First-principles data

formula & symmetry & method & formation energy [eV per atom] & measured \\
\hline
BaCdSbF & P4/nmm & HSE06+D3 & -2.0 & - \\
Y$_4$IrCu$_3$ & Im$\bar{3}$m & DFT-r2SCAN & -0.4 & - \\
CdSbAs & P3m1 & r2SCAN+rVV10 & 0.0 & - \\
Sc$_4$TlS$_2$ & Cmcm & DFT-r2SCAN & -1.4 & - \\
SrNi$_5$As$_3$ & Cmcm & DFT-r2SCAN & -0.6 & - \\
SnS & Pmn2$_1$ & r2SCAN+rVV10 & -0.5 & SnS (herzenbergite, Pnma): formation enthalpy -24 kcal/mol \\
Lu3SeS2 & P-3m1 & DFT-r2SCAN & -2.0 & - \\
GdBO3 & C2/c & DFT-r2SCAN & -3.3 & - \\
ordered Cd$_{0.5}$Zn$_{0.5}$Te$_{0.75}$Se$_{0.25}$ & C2 & HSEsol & -0.6 & - \\
Ni$_2$CrTe$_3$ & P2$_1$/m & r2SCAN+rVV10 & -0.2 & - \\
GaAl2N3 & Cmc21 & DFT-r2SCAN & -1.3 & - \\
Rb$_{16}$Li$_8$TlAl$_7$H$_{48}$ & C2/m & r2SCANh & -0.3 & - \\
Ca3Si2O7 & P21/c & DFT-r2SCAN & -3.3 & formation enthalpy -3942.6 kJ/mol (rankinite, 298 K) \\
Nb$_2$Cr$_2$C$_3$ & R$\bar{3}$m & DFT-r2SCAN & -0.3 & - \\
BaMg2In2 & I4/mmm & DFT-r2SCAN & -0.4 & - \\
Ca2GaSbO6 & P21/c & DFT-r2SCAN & -2.5 & - \\